rhombohedral Ti4HfCN4 (R3m), -1.5% biaxial strain in the (0001) plane
functional: PET-OMat-S (machine-learned potential)
energy relative to the unstrained cell: 7.037 meV/atom
mean in-plane stress, positive in tension: -7.473 GPa

O3-NaScO2, +4.5% biaxial strain in the (0001) plane
functional: PBEsol
energy relative to the unstrained cell: 42.95 meV/atom
mean in-plane stress, positive in tension: 12.52 GPa

tetragonal MnFe2Ni9 (P4/mmm), -1.5% biaxial strain in the (110) plane
functional: SevenNet-l3i5 (machine-learned potential)
energy relative to the unstrained cell: 5.261 meV/atom
mean in-plane stress, positive in tension: -5.132 GPa

monoclinic GaAl2AsSb2 (Pm), +1.5% shear strain between [010] and [100]
functional: PET-OMat-S (machine-learned potential)
energy relative to the unstrained cell: 0.820 meV/atom
shear stress: 0.613 GPa

tetragonal Sn2GeSi (P-4m2), +0.5% biaxial strain in the (001) plane
functional: PBE+D3(BJ)
energy relative to the unstrained cell: 0.347 meV/atom
mean in-plane stress, positive in tension: 0.410 GPa

monoclinic Ga5P2As2Sb (Cm), -1% biaxial strain in the (001) plane
functional: PBEsol
energy relative to the unstrained cell: 2.090 meV/atom
mean in-plane stress, positive in tension: -1.381 GPa

rhombohedral Mn3SnN (R-3m), +2.4% biaxial strain in the (0001) plane, other dimensions held
functional: MACE-MPA-0 (machine-learned potential)
remark: doubtful
energy relative to the unstrained cell: 8.856 meV/atom
mean in-plane stress, positive in tension: 4.594 GPa

rhombohedral PbCdTe2 (R-3m), -1.2% uniaxial strain along [0001]
functional: r2SCAN
energy relative to the unstrained cell: 0.641 meV/atom
uniaxial stress, positive in tension: -0.541 GPa

hexagonal Na6SbBi (P-6m2), +1% uniaxial strain along [1-100], other dimensions held
functional: PBE
energy relative to the unstrained cell: 0.334 meV/atom
uniaxial stress, positive in tension: 0.344 GPa

In3AlSb3As (Pm), +2.4% uniaxial strain along [010]
functional: PBE
energy relative to the unstrained cell: 3.045 meV/atom
uniaxial stress, positive in tension: 1.138 GPa

monoclinic W3MoSi8 (P2/m), -3.6% biaxial strain in the (010) plane
functional: MACE-MPA-0 (machine-learned potential)
energy relative to the unstrained cell: 83.30 meV/atom
mean in-plane stress, positive in tension: -29.06 GPa

tetragonal ZrHfO4 (P-4m2), +2% biaxial strain in the (001) plane, other dimensions held
functional: PBE
energy relative to the unstrained cell: 15.01 meV/atom
mean in-plane stress, positive in tension: 10.39 GPa

trigonal Ca3SnI8 (P3m1), +1% biaxial strain in the (0001) plane
functional: rev-vdW-DF2
energy relative to the unstrained cell: 0.749 meV/atom
mean in-plane stress, positive in tension: 0.310 GPa

Ga (Cmce), -2.4% uniaxial strain along [010]
functional: MACE-MPA-0 (machine-learned potential)
energy relative to the unstrained cell: 1.642 meV/atom
uniaxial stress, positive in tension: -1.058 GPa

orthorhombic PdNiGeSi (Pmc21), -1% biaxial strain in the (001) plane
functional: PET-MAD-S 1.6 (machine-learned potential)
energy relative to the unstrained cell: 1.581 meV/atom
mean in-plane stress, positive in tension: -1.827 GPa

α-CsSnI3 (Pm-3m), +2% uniaxial strain along [001]
functional: r2SCAN
remark: doubtful
energy relative to the unstrained cell: 2.228 meV/atom